Calculated properties

Within DFT-r2SCAN, the oxygen vacancy near the interface between Al2O3 and In-terminated InP(001) (3.5 Å into the amorphous Al2O3 from interface 1, the upper cation-terminated (001) face of InP against Al2O3, at a site bonded to 3 Al) (remark: one site in one model; a metastable level in HSE06; the same calculation in HSE06 missed its lab check) is found to have a transition level above valence band of InP (+1/0) of 0.59 eV.